Calculated properties

MgGa2GeP4 (I-42m) was studied in the study of doping limits (r2SCAN, against HSE06's band edges), where its p-type dopability limit above the valence band edge equals 0.89 eV, its n-type dopability limit below the conduction-band minimum (CBM) equals 0.80 eV and its lower of the n-type and p-type doping limits equals 0.80 eV.